We ran GGA-PBEsol on EuAgAs (P63/mmc) and found that its D_calc is 8.329 g/cm3, its average nearest-neighbor distance is 2.793 Å, its cell parameter a is 4.466 Å, its lattice parameter c is 7.728 Å and its average distance between Ag and its 3 nearest neighbours is 2.578 Å. Measurements on it find a density of 7.76 g/cm³ (Ni2In type, single crystal, X-ray density, X-ray diffraction) and a = 4.516, c = 8.107 Å (Ni2In type, single crystal, X-ray diffraction).
When Cs2NiRhS4 (P2/m) ((1,1) superlattice) is calculated with r²SCAN, the D_calc is 5.171 g/cm3, the average nearest-neighbor distance is 2.633 Å, the cell parameter a is 6.444 Å, the unit-cell edge length b is 3.698 Å, the lattice parameter c is 7.837 Å and the conventional unit cell angle β is 107.2 deg.
We ran GGA-PBEsol on TiCoPdIn (P4/nmm) and found that its formation energy per atom is -0.46 eV atom⁻¹.
We ran LDA (VWN) on Co (Fm-3m) and found that its magnetic moment per atom is 1.55 μB/atom. Measurements on it find a saturation moment per atom of 1.7 μB (fcc, approximate value).
When Pt2Al3 (P-3m1) is calculated with rev-vdW-DF2, the density of states within about 0.4 eV of the Fermi energy is 0.184 states/eV per atom.
We ran HSE06@PBE on ZrSnSe4 (I-4) and found that its calculated band-gap energy is 1.69 eV.
We ran LDA on Sr2FeRuO6 (Fm-3m) and found that its magnetic moment per atom is 0.60 μB/atom.
We ran MS2 on VPd2Pt2 (P4/m) (1 + 1 superlattice) (remark: doubtful: it includes the strain energy of another functional's geometry) and found that its formation energy per atom is -0.33 eV atom⁻¹.
When Hf4C (Pm-3m) is calculated with LDA, the calculated band-gap energy is 0.00 eV.
We ran r²SCAN on rock-salt VN (Fm-3m) and found that its D_calc is 6.233 g/cm3, its average nearest-neighbor distance is 2.053 Å, its cell parameter a is 4.106 Å and its average distance between V and its 6 nearest neighbours is 2.053 Å. In the lab, VN (Fm-3m) shows a density of 6.04 g/cm³ (rocksalt, X-ray density) and a = 4.129 Å (fcc).
We ran HSE on U2BiSbTe2 (P21/m) (2 + 2 superlattice) (remark: doubtful: it includes the strain energy of another functional's geometry) and found that its formation energy per atom is -1.06 eV atom⁻¹.
When Co2PtNi3 (P3m1) is calculated with PBEsol+SOC, the magnetic moment per atom is 0.94 μB/atom.
We ran PET-OMat-S (machine-learned potential) on CuAuNiSn2 (P3m1) and found that its bulk modulus B is 97 GPa.
When NbAu4Ag (P4/mmm) is calculated with PET-MAD-S 1.6 (machine-learned potential), the Hill-averaged shear modulus G_H is 34.45 GPa, the Young's modulus (Voigt–Reuss–Hill average) is 94.81 GPa, the second-order elastic constant C11 is 186.3 GPa, the second-order elastic constant C12 is 103.0 GPa, the second-order elastic constant C13 is 103.3 GPa and the second-order elastic constant C33 is 158.7 GPa.
When SrO2 (C2/c) is calculated with HSE, the cell parameter a is 7.156 Å, the unit-cell edge length b is 3.876 Å, the lattice parameter c is 7.441 Å, the D_calc is 4.345 g/cm3, the average nearest-neighbor distance is 1.835 Å and the conventional unit cell angle β is 117.6 deg. In experiments on SrO2 (tetragonal, I4/mmm), the density is 4.78 g/cm³ (298 K).
We ran LDA on Cd2TeSSe4 (C2/m) ((1,1) superlattice) and found that its volume per atom is 23.1 A^3/atom.